Calculated properties

crystal	space group	method	result
NbFeN	#129	DFT (r2SCAN)	principal EFG component V_zz at the Fe site 0.49 ×10²¹ V/m²; iron electric field gradient (EFG) asymmetry parameter 0.00; principal EFG component V_zz at the Nb site 6.46 ×10²¹ V/m²; niobium electric field gradient (EFG) asymmetry parameter 0.00; modulus of the niobium nuclear quadrupole coupling e²Qq/h 50.0 MHz; highest nuclear quadrupole resonance frequency of niobium 8.33 MHz
CuNiZrSc	#38	DFT (r2SCAN)	principal EFG component V_zz at the Cu site 6.06 ×10²¹ V/m²; copper electric field gradient (EFG) asymmetry parameter 0.28; modulus of the copper nuclear quadrupole coupling e²Qq/h 32.2 MHz; highest nuclear quadrupole resonance frequency of copper 16.3 MHz
Cu₂SrBaAs₂	#164	DFT (r2SCAN)	principal EFG component V_zz at the Ba site -7.82 ×10²¹ V/m²; barium electric field gradient (EFG) asymmetry parameter 0.00; modulus of the barium nuclear quadrupole coupling e²Qq/h 44.6 MHz; highest nuclear quadrupole resonance frequency of barium 22.3 MHz; principal EFG component V_zz at the Sr site -1.66 ×10²¹ V/m²; strontium electric field gradient (EFG) asymmetry parameter 0.00
Rh₂CrMo	#139	DFT (r2SCAN)	principal EFG component V_zz at the Mo site 1.02 ×10²¹ V/m²; molybdenum electric field gradient (EFG) asymmetry parameter 0.00; modulus of the molybdenum nuclear quadrupole coupling e²Qq/h 0.541 MHz; highest nuclear quadrupole resonance frequency of molybdenum 0.162 MHz; principal EFG component V_zz at the Cr site -0.64 ×10²¹ V/m²; chromium electric field gradient (EFG) asymmetry parameter 0.00
ZnCuSi₂O₆	#15	r²SCAN+U	principal EFG component V_zz at the Cu site 21.6 ×10²¹ V/m²; copper electric field gradient (EFG) asymmetry parameter 0.03; modulus of the copper nuclear quadrupole coupling e²Qq/h 115 MHz; highest nuclear quadrupole resonance frequency of copper 57.4 MHz; principal EFG component V_zz at the Zn site -10.6 ×10²¹ V/m²; zinc electric field gradient (EFG) asymmetry parameter 0.32
VTiN	#14	DFT (r2SCAN)	principal EFG component V_zz at the Ti site -3.85 ×10²¹ V/m²; titanium electric field gradient (EFG) asymmetry parameter 0.74; modulus of the titanium nuclear quadrupole coupling e²Qq/h 23.0 MHz; highest nuclear quadrupole resonance frequency of titanium 4.64 MHz; principal EFG component V_zz at the V site -2.72 ×10²¹ V/m²; vanadium electric field gradient (EFG) asymmetry parameter 0.44
Au₂Mg₃Y	#26	DFT (r2SCAN)	principal EFG component V_zz at the Y site 3.67 ×10²¹ V/m²; yttrium electric field gradient (EFG) asymmetry parameter 0.09
CrZr₆Te₂	#189	DFT (r2SCAN)	principal EFG component V_zz at the Cr site 2.95 ×10²¹ V/m²; chromium electric field gradient (EFG) asymmetry parameter 0.03; modulus of the chromium nuclear quadrupole coupling e²Qq/h 10.7 MHz; highest nuclear quadrupole resonance frequency of chromium 5.35 MHz; principal EFG component V_zz at the Te site -4.86 ×10²¹ V/m²; tellurium electric field gradient (EFG) asymmetry parameter 0.04
LaB₂C	#166	DFT (r2SCAN)	principal EFG component V_zz at the B site 1.29 ×10²¹ V/m²; boron electric field gradient (EFG) asymmetry parameter 0.96; modulus of the boron nuclear quadrupole coupling e²Qq/h 1.27 MHz; highest nuclear quadrupole resonance frequency of boron 0.725 MHz; principal EFG component V_zz at the C site 2.98 ×10²¹ V/m²; carbon electric field gradient (EFG) asymmetry parameter 0.90
Al₁₈W₂Mg₃	#227	DFT (r2SCAN)	principal EFG component V_zz at the W site -6.16 ×10²¹ V/m²; tungsten electric field gradient (EFG) asymmetry parameter 0.00
Au₅Cu₄Ge	#123	DFT (r2SCAN)	principal EFG component V_zz at the Ge site 3.67 ×10²¹ V/m²; germanium electric field gradient (EFG) asymmetry parameter 0.00; modulus of the germanium nuclear quadrupole coupling e²Qq/h 17.4 MHz; highest nuclear quadrupole resonance frequency of germanium 2.90 MHz
VCoKCl₆	#5	r²SCAN+U+rVV10	principal EFG component V_zz at the K site -1.11 ×10²¹ V/m²; potassium electric field gradient (EFG) asymmetry parameter 0.08; modulus of the potassium nuclear quadrupole coupling e²Qq/h 1.62 MHz; highest nuclear quadrupole resonance frequency of potassium 0.813 MHz; principal EFG component V_zz at the Co site 8.17 ×10²¹ V/m²; cobalt electric field gradient (EFG) asymmetry parameter 0.31
Np₃LaK₄O₁₂	#12	r²SCAN+U	principal EFG component V_zz at the La site 2.14 ×10²¹ V/m²; lanthanum electric field gradient (EFG) asymmetry parameter 0.09; modulus of the lanthanum nuclear quadrupole coupling e²Qq/h 10.7 MHz; highest nuclear quadrupole resonance frequency of lanthanum 2.28 MHz
VNb₂B₂	#127	DFT (r2SCAN)	principal EFG component V_zz at the Nb site -1.91 ×10²¹ V/m²; niobium electric field gradient (EFG) asymmetry parameter 0.22; modulus of the niobium nuclear quadrupole coupling e²Qq/h 14.8 MHz; highest nuclear quadrupole resonance frequency of niobium 2.46 MHz; principal EFG component V_zz at the V site 1.28 ×10²¹ V/m²; vanadium electric field gradient (EFG) asymmetry parameter 0.00
U₃PbTl₄O₁₂	#229	DFT (r2SCAN)	principal EFG component V_zz at the Tl site 5.46 ×10²¹ V/m²; thallium electric field gradient (EFG) asymmetry parameter 0.00; principal EFG component V_zz at the Pb site 0.00 ×10²¹ V/m²; principal EFG component V_zz at the U site 34.7 ×10²¹ V/m²; uranium electric field gradient (EFG) asymmetry parameter 0.00
CrW3(PO4)6	P1	r²SCAN+U	principal EFG component V_zz at the Cr site -0.51 ×10²¹ V/m²; chromium electric field gradient (EFG) asymmetry parameter 0.67; modulus of the chromium nuclear quadrupole coupling e²Qq/h 1.86 MHz; highest nuclear quadrupole resonance frequency of chromium 0.997 MHz
CoNb₂B₂	#65	DFT (r2SCAN)	principal EFG component V_zz at the Nb site -3.05 ×10²¹ V/m²; niobium electric field gradient (EFG) asymmetry parameter 0.29; modulus of the niobium nuclear quadrupole coupling e²Qq/h 23.6 MHz; highest nuclear quadrupole resonance frequency of niobium 3.90 MHz; principal EFG component V_zz at the Co site 1.47 ×10²¹ V/m²; cobalt electric field gradient (EFG) asymmetry parameter 0.29
AuRbTe₄	#15	r²SCAN+rVV10	principal EFG component V_zz at the Rb site 4.01 ×10²¹ V/m²; rubidium electric field gradient (EFG) asymmetry parameter 0.30; modulus of the rubidium nuclear quadrupole coupling e²Qq/h 13.0 MHz; highest nuclear quadrupole resonance frequency of rubidium 6.58 MHz
Zr6CoRh2	Amm2	DFT (r2SCAN)	principal EFG component V_zz at the Co site 4.64 ×10²¹ V/m²; cobalt electric field gradient (EFG) asymmetry parameter 0.82; modulus of the cobalt nuclear quadrupole coupling e²Qq/h 47.1 MHz; highest nuclear quadrupole resonance frequency of cobalt 9.36 MHz; principal EFG component V_zz at the Rh site -14.0 ×10²¹ V/m²; rhodium electric field gradient (EFG) asymmetry parameter 0.78
Pd₆Fe₂Ti	#69	DFT (r2SCAN)	principal EFG component V_zz at the Ti site 0.97 ×10²¹ V/m²; titanium electric field gradient (EFG) asymmetry parameter 0.04; modulus of the titanium nuclear quadrupole coupling e²Qq/h 5.79 MHz; highest nuclear quadrupole resonance frequency of titanium 1.24 MHz; principal EFG component V_zz at the Fe site 2.87 ×10²¹ V/m²; iron electric field gradient (EFG) asymmetry parameter 0.11
ScZnGa6	Cmmm	DFT (r2SCAN)	principal EFG component V_zz at the Sc site -0.89 ×10²¹ V/m²; scandium electric field gradient (EFG) asymmetry parameter 0.01; modulus of the scandium nuclear quadrupole coupling e²Qq/h 4.72 MHz; highest nuclear quadrupole resonance frequency of scandium 1.01 MHz; principal EFG component V_zz at the Zn site 6.34 ×10²¹ V/m²; zinc electric field gradient (EFG) asymmetry parameter 0.06
Ga₂Co₃MnV₂	#224	DFT (r2SCAN)	principal EFG component V_zz at the V site -0.46 ×10²¹ V/m²; vanadium electric field gradient (EFG) asymmetry parameter 0.00; modulus of the vanadium nuclear quadrupole coupling e²Qq/h 0.573 MHz; highest nuclear quadrupole resonance frequency of vanadium 0.123 MHz; principal EFG component V_zz at the Mn site 0.00 ×10²¹ V/m²; principal EFG component V_zz at the Co site 1.32 ×10²¹ V/m²
Pd5Sb2Se2	C2/m	DFT (r2SCAN)	principal EFG component V_zz at the Sb site -5.98 ×10²¹ V/m²; antimony electric field gradient (EFG) asymmetry parameter 0.88; modulus of the antimony nuclear quadrupole coupling e²Qq/h 78.5 MHz; highest nuclear quadrupole resonance frequency of antimony 21.2 MHz; principal EFG component V_zz at the Se site 9.04 ×10²¹ V/m²; selenium electric field gradient (EFG) asymmetry parameter 0.62
Pd₂ThGd	#38	DFT (r2SCAN)	principal EFG component V_zz at the Gd site -3.85 ×10²¹ V/m²; gadolinium electric field gradient (EFG) asymmetry parameter 0.07; modulus of the gadolinium nuclear quadrupole coupling e²Qq/h 118 MHz; highest nuclear quadrupole resonance frequency of gadolinium 59.2 MHz; principal EFG component V_zz at the Th site -9.36 ×10²¹ V/m²; thorium electric field gradient (EFG) asymmetry parameter 0.66
NpCuSe₂	#14	DFT (r2SCAN)	principal EFG component V_zz at the Cu site 1.58 ×10²¹ V/m²; copper electric field gradient (EFG) asymmetry parameter 0.21; modulus of the copper nuclear quadrupole coupling e²Qq/h 8.40 MHz; highest nuclear quadrupole resonance frequency of copper 4.23 MHz
LaMnInSe3	P21/m	r²SCAN+rVV10	principal EFG component V_zz at the La site -5.83 ×10²¹ V/m²; lanthanum electric field gradient (EFG) asymmetry parameter 0.30; modulus of the lanthanum nuclear quadrupole coupling e²Qq/h 29.1 MHz; highest nuclear quadrupole resonance frequency of lanthanum 6.17 MHz; principal EFG component V_zz at the Mn site 2.94 ×10²¹ V/m²; manganese electric field gradient (EFG) asymmetry parameter 0.41
InFr₄SbCl₁₂	#123	r²SCAN+rVV10	principal EFG component V_zz at the Fr site -6.72 ×10²¹ V/m²; francium electric field gradient (EFG) asymmetry parameter 0.37; principal EFG component V_zz at the In site 1.21 ×10²¹ V/m²; indium electric field gradient (EFG) asymmetry parameter 0.00; modulus of the indium nuclear quadrupole coupling e²Qq/h 22.6 MHz; highest nuclear quadrupole resonance frequency of indium 3.77 MHz
Ru₂CaSrO₆	#26	DFT (r2SCAN)	principal EFG component V_zz at the Sr site 4.39 ×10²¹ V/m²; strontium electric field gradient (EFG) asymmetry parameter 0.92; modulus of the strontium nuclear quadrupole coupling e²Qq/h 32.3 MHz; highest nuclear quadrupole resonance frequency of strontium 5.00 MHz; principal EFG component V_zz at the Ca site -1.92 ×10²¹ V/m²; calcium electric field gradient (EFG) asymmetry parameter 0.58
antiperovskite AlCo₃C	-	DFT (r2SCAN)	principal EFG component V_zz at the Co site -2.70 ×10²¹ V/m²; cobalt electric field gradient (EFG) asymmetry parameter 0.00; modulus of the cobalt nuclear quadrupole coupling e²Qq/h 27.4 MHz; highest nuclear quadrupole resonance frequency of cobalt 5.87 MHz; principal EFG component V_zz at the Al site 0.00 ×10²¹ V/m²; principal EFG component V_zz at the C site 0.00 ×10²¹ V/m²
Zn₃Ag₂Nb	#123	DFT (r2SCAN)	principal EFG component V_zz at the Nb site 4.43 ×10²¹ V/m²; niobium electric field gradient (EFG) asymmetry parameter 0.00; modulus of the niobium nuclear quadrupole coupling e²Qq/h 34.3 MHz; highest nuclear quadrupole resonance frequency of niobium 5.71 MHz; principal EFG component V_zz at the Ag site 2.38 ×10²¹ V/m²; silver electric field gradient (EFG) asymmetry parameter 0.00
C₃₁H₃₂BrN₃O₃	#1	r²SCAN+rVV10	principal EFG component V_zz at the Br site 73.1 ×10²¹ V/m²; bromine electric field gradient (EFG) asymmetry parameter 0.12; modulus of the bromine nuclear quadrupole coupling e²Qq/h 545 MHz; highest nuclear quadrupole resonance frequency of bromine 273 MHz
SrIr2GeAs	I4mm	DFT (r2SCAN)	principal EFG component V_zz at the Sr site -3.45 ×10²¹ V/m²; strontium electric field gradient (EFG) asymmetry parameter 0.00; modulus of the strontium nuclear quadrupole coupling e²Qq/h 25.5 MHz; highest nuclear quadrupole resonance frequency of strontium 4.25 MHz; principal EFG component V_zz at the Ge site 1.40 ×10²¹ V/m²; germanium electric field gradient (EFG) asymmetry parameter 0.00